Computed values

1. hexagonal SiC (P6_3mc), interstitial F at the core of the basal 30° Shockley partial dislocation with C core atoms, 4H polytype, Burgers vector 1/3⟨1-100⟩, line along ⟨11-20⟩, glide plane (0001), core structure: glide set, with its core atoms paired along the line, one defect per 12.3 Å of line: dielectric-dependent r²SCAN hybrid on r²SCAN geometries (remark: the same calculation in r2SCAN missed its lab check in Si) defect–dislocation interaction energy at defect charge q = -1, with attraction counted as positive 3.62 eV
2. cubic InP (F-43m), Ga_P substitutional defect at a 30° Shockley partial with In core, Burgers vector 1/6⟨112⟩, line along ⟨110⟩, glide plane (111), core structure: glide set, with its core atoms paired along the line, one defect per 16.7 Å of line: r2SCAN (remark: this method missed its lab check in Si) dislocation binding energy (positive = attractive), EF at 65% of the gap above the VBM, charge 0 at the core and -1 in the bulk 1.18 eV, defect–dislocation interaction energy at defect charge q = 0, with attraction counted as positive 1.31 eV
3. cubic Si (Fd-3m), Ni interstitial at the perfect 60° dislocation, Burgers vector 1/2⟨110⟩, line along ⟨110⟩, glide plane (111), core structure: glide set, with a 5/7 ring and its core atoms paired along the line, one defect per 15.4 Å of line: HSE06 on r²SCAN geometries (remark: the same calculation in r2SCAN missed its lab check) defect–dislocation interaction energy at defect charge q = 0, with attraction counted as positive 0.40 eV
4. cubic GaSb (F-43m), Si_Sb substitutional defect at a 30° Shockley partial with Ga core, Burgers vector 1/6⟨112⟩, line along ⟨110⟩, glide plane (111), core structure: glide set, with its core atoms paired along the line, one defect per 17.3 Å of line: HSE06 on r²SCAN geometries (remark: the same calculation in r2SCAN missed its lab check in Si; includes the potential of a charged line, which depends on the cell; an electronic state is unsure) defect–dislocation binding energy at EF = EV + 0.1 eV, positive for attraction 0.13 eV, defect–dislocation binding energy at EF = EV + 0.69 eV, positive for attraction -0.02 eV
5. cubic GaAs (F-43m), substitutional Ge on the As site at the Ga core of the Lomer edge dislocation, Burgers vector 1/2⟨110⟩, line along ⟨110⟩, glide plane (001), core structure: 5/7 ring, one defect per 16.0 Å of line: r2SCAN (remark: this method missed its lab check in Si; may be much too strong, as the cell's other dislocations add to the shear; includes the potential of a charged line, which depends on the cell; the crystal between the cell's cores is strongly sheared) defect–dislocation binding energy at EF = EV + 0.24 eV, positive for attraction 0.27 eV, defect–dislocation binding energy at EF = EV + 0.37 eV, positive for attraction 0.27 eV